crystal; symmetry; system; functional; remark; result
LaSn; Cmcm, No. 63; neutral Sn vacancy defect, Sn-rich; r2SCAN; -; unrelaxed formation energy 2.72 eV
La2NBr2F; Ibam; La vacancy; r2SCAN with HSE06 band edges; further charges may be stable; "transition level above valence band (+3/+2) 1.00 eV; transition level below conduction band (+3/+2) 2.76 eV; transition level above valence band (+2/+1) 1.84 eV; transition level below conduction band (+2/+1) 1.92 eV; transition level above valence band (+1/-3) 1.99 eV; transition level below conduction band (+1/-3) 1.77 eV"
BaPd2S4; P21/m, No. 11; F-for-S substitution, site 2e at 0.8 0.25 0.51; r2SCAN with HSE06 band edges; -; "zero phonon line (hole capture at charge -1) 0.93 eV; relaxation energy (hole capture at charge -1) 0.34 eV; mean phonon energy (hole capture at charge -1) 15 meV; lower bound on the Huang Rhys factor (hole capture at charge -1) 22.4; classical barrier to nonradiative capture (hole capture at charge -1) 0.26 eV; emission peak if radiative (hole capture at charge -1) 0.60 eV"
BaZn2(PO4)2; P21/c, No. 14; Zn self-interstitial; DD-RSH-CAM; further charges may be stable; "transition level above valence band (+2/0) 5.56 eV; transition level below conduction band (+2/0) 3.33 eV"